Calculated properties

- Nb2AlB6 (P6/mmm), dilute Cu solute: DFT (r2SCAN) heat of solution of Cu 0.33 eV, heat of solution of Cu at saturation 0.96 eV, change of volume by one atom of Cu -2.5 Å³, excess of the heat at saturation over that from the element 0.63 eV
- Pt4AuZn (131) (Cmmm): PET-MAD adsorption energy of whole CH4 by a learned potential, which relaxed the structures -0.22 eV
- Y4As3Se (I4/mmm): DFT (r2SCAN) volume 24.4 Å³/atom
- Sc6Ga2N (100) (Fm-3m): DFT (r2SCAN) surface energy 1.29 J/m2
- Sr8As5Te (100) (I-4): r2SCAN+rVV10 surface energy 0.68 J/m2
- Ag2ZnSiO4 (Pc): r2SCAN, averaged at 300 K, over all directions mean hole mass 4.84 mₑ
- Sr7Pa4WF44 (P1): DFT (r2SCAN) (remark: the magnetic order is undecided) net magnetic moment 0.04 μB/atom
- ThTe (Pm-3m), face: (1 0 0), rich: Th: r2SCAN+rVV10 surface energy of the lowest termination of (100) at the Th-rich limit 0.91 J/m², work function of the lowest termination of (100) at the Th-rich limit 5.01 eV
- h-DyMnO3: DFT (r2SCAN) (remark: 4f moments left out; the magnetic order is undecided) largest atomic moment 3.17 μB, magnetisation 0.25 T, lead of parallel spins over the best other order -41 meV per magnetic atom
- HfFeAl (100) (Amm2): DFT (r2SCAN) adsorption energy of H by r2SCAN -0.77 eV, adsorption energy of N by r2SCAN -1.97 eV, adsorption energy of H less that of N by r2SCAN 1.196 eV
- WPd7 (I4/mmm): DFT-PBEsol bulk modulus 223 GPa
- Fe3Si2O8 (P21/c): r2SCAN+U largest atomic moment 3.98 μB, magnetisation 0.00 T, lead of parallel spins over the best other order -69 meV per magnetic atom